Simulation summary

- MoSeTe in P-6m2, No. 187: HSE06 theoretical width of the largest electronic gap close to E$_F$ 0.768 eV, theoretical HOMO-LUMO energy gap ΔE$_{HL}$ 0.768 eV
- Co$_4$Rh in I4/m, No. 87, (110) surface, d$_{slab}$ = 4.0 Å: RPBE (remark: doubtful: it includes the strain energy of another functional's geometry) surface energy σ 2.56 J/m²
- NiPtGeSi in Pmn2$_1$, No. 31, (100) surface, d$_{slab}$ = 3.6 Å: PBE near-Fermi-level density of states (DOS, window half-width ≈ 0.2 eV) 0.589 states/eV per atom
- MoZnSr$_2$O$_6$ in I4/m, No. 87, vanadium-on-Mo substitution, 1 out of 4: PBEsol maximum local spin moment 0.082 Bohr magnetons
- η2-CuAl in C2/m, No. 12, (100) surface, d$_{slab}$ = 15.9 Å: revPBE (remark: doubtful: it includes the strain energy of another functional's geometry) surface energy σ 1.37 J/m²
- Al3InGa2As6 in P1: PET-OMat-S (machine-learned potential) heat of formation -0.38 eV atom⁻¹
- As in Cmce, No. 64, nanosheet, 1L nanosheet: r2SCAN ionization potential (IP) 4.29 eV
- In$_8$CuAu in C222, No. 21, (010) surface, d$_{slab}$ = 6.0 Å: LDA WF 4.12 eV
- CrMn$_2$O$_4$ in C2/c, No. 15: LDA maximum local spin moment 4.534 Bohr magnetons
- 1T-ZrTe$_2$, Bi-on-Te substitution, 1 out of 18: r2SCAN+D3(BJ) near-Fermi-level density of states (DOS, window half-width ≈ 0.4 eV) 0.283 states/eV per atom
- Zr$_3$Hf$_3$CN$_5$ in Cm, No. 8, neutral C on the N site (site 5 of 5), 36-atom supercell, referenced to the pure elements: MS2 (remark: doubtful: it includes the strain energy of another functional's geometry) energy of formation 2.08 eV
- Pd$_2$SrGe$_2$ in I4/mmm, No. 139, Au-on-Pd substitution, 1 out of 10: r2SCAN substitution energy E$_{sub}$ 0.56 eV